{"formula": "MoSi₂/Si(111) interface, with Ag segregation", "xc": "r2SCAN meta-GGA", "interface energy [J/m²]": 1.76}
{"formula": "LaSi2 on GaSb(110)", "xc": "r2SCAN meta-GGA", "interface energy [J/m²]": -0.02}
{"formula": "NiSi on In2AsP(001)", "xc": "r2SCAN meta-GGA", "interface energy [J/m²]": 1.26}
{"formula": "TiB₂/GaN(101̄0) interface", "xc": "r2SCAN meta-GGA", "interface energy [J/m²]": 2.16}
{"formula": "WSi₂/Si(111) interface, with C segregation", "xc": "r2SCAN meta-GGA", "interface energy [J/m²]": 1.72}
{"formula": "ScRh₃/SiGe(001) interface", "xc": "r2SCAN meta-GGA", "interface energy [J/m²]": -1.50}
{"formula": "ScNiSi on O-terminated diamond(001)", "xc": "r2SCAN meta-GGA", "interface energy [J/m²]": -6.00}
{"formula": "ZrVSi/AlN(0001) interface", "xc": "r2SCAN meta-GGA", "interface energy [J/m²]": 1.91}
{"formula": "V3Ge on ZnTe(001)", "xc": "r2SCAN meta-GGA", "interface energy [J/m²]": 1.29}
{"formula": "α-FeSi₂/GaN(101̄0) interface", "xc": "r2SCAN meta-GGA", "interface energy [J/m²]": 1.45}
{"formula": "WSi2 on Si(110), with segregated Se", "xc": "r2SCAN meta-GGA", "interface energy [J/m²]": 1.58}
{"formula": "HfN on CdTe(110)", "xc": "r2SCAN meta-GGA", "interface energy [J/m²]": 1.04}